Calculated properties

the reaction Al(Me-amd)Cl2* → Al(Me-amd)Cl* + Cl* on Al/Ni-terminated NiAl(110) (Me-amd: N,N'-dimethylacetamidinate) was studied in RPBE//rev-vdW-DF2 (remark: the saddle has no imaginary mode on a rigid slab; close to its periodic image, so may depend on the cell's size; DFT didn't follow the whole path; the reactant is unbound in this method, so this means little; the top lies below the separated reactants or products), where its activation barrier from the adsorbed reactant equals 0.13 eV. An O atom (bonded to 2 In and 1 Ga; 2.92 Å from the defect) at an O vacancy holding one H (charge +1; as H on metal; the missing O was bonded to 2 In, 1 Ga and 1 Zn; nearest metals Zn at 1.8 Å, In at 2.0 Å, In at 2.1 Å, Ga at 2.8 Å and Ga at 3.5 Å) in amorphous In-Ga-Zn-O (In:Ga:Zn = 3:1:2) was studied in r2SCAN meta-GGA (remark: such values missed their lab check; a learned potential made the glass), where its quadrupole coupling C_Q of ¹⁷O equals 4.61 MHz and its field-gradient asymmetry η equals 0.22. The reaction [C4H9S]* + Ru(tmm)(CO)3 → [C4H9S]Ru(tmm)(CO)2* + CO (Ru(tmm)(CO)3 = tricarbonyl(trimethylenemethane)ruthenium) at a full inhibitor layer of butanethiol (bound by BuSH + OH* → C4H9S* + H2O; 5.6 per nm²), less one molecule per cell, on native copper oxide modeled as Cu2O(100) with 5.6 bridging OH nm⁻² (10 Pa gas pressure, 1.43 nm² cell) was studied in transition-state theory on r2SCAN+rVV10 (remark: not checked against measurements; from a constrained structure, not a true saddle; the final products' energy is unknown; with estimated vibrations), where its log10 of the net rate per site in s⁻¹, ignoring competing reactions (150 °C) equals -43.5, its log10 of the net rate per site in s⁻¹, ignoring competing reactions (250 °C) equals -35.4 and its log10 of the net rate per site in s⁻¹, ignoring competing reactions (350 °C) equals -29.9. Within transition-state theory on rev-vdW-DF2//r2SCAN+rVV10, the reaction MoF6 → MoF5* + F* at a full inhibitor layer of acetic acid (bound by AcOH → C2H3O2* + ½ H2; 5.6 per nm²) on bare (100) face of TiN (10 Pa gas pressure, 1.78 nm² cell) (remark: not checked against measurements; each molecule is taken to wait as the bound ion; from a constrained structure, not a true saddle; its electronic state is in doubt; other bonds change too; the adsorbed precursor is ionized, so this holds only at about one per cell; the inhibitors move aside, over an unknown barrier; the product can fall back, so it assumes a further step that takes 1 s; the top may be a constrained point on the way into the layer; with estimated vibrations) is found to have a log10 of the net rate per site in s⁻¹, ignoring competing reactions (250 °C) of -4.5, a log10 of the net rate per site in s⁻¹, ignoring competing reactions (400 °C) of -4.1 and a log10 of the net rate per site in s⁻¹, ignoring competing reactions (550 °C) of -5.7.